Computed values

Formula & Symmetry & Functional & Near-Fermi-level density of states (DOS, window half-width ≈ 0.4 eV) [states/eV per atom] \\
\hline
Cr2WMoC4 & Pmm2, #25 & DFT-HSE06 & 0.190 \\